gaseous W(CO)4(PMe3), name: tetracarbonyl(trimethylphosphine)tungsten | ωB97M-V//ωB97X-D3(BJ) | proportion of C 2p character in the extra electron's orbital in the optimised anion structure 41 % | proportion of W 5d character in the extra electron's orbital in the optimised anion structure 22 % | proportion of O 2p character in the extra electron's orbital in the optimised anion structure 17 % | proportion of W 6s character in the extra electron's orbital in the optimised anion structure 4 % | proportion of C 2s character in the extra electron's orbital in the optimised anion structure 4 % | excess-electron orbital weight outside the occupied free-atom shells (relaxed anion) 9 %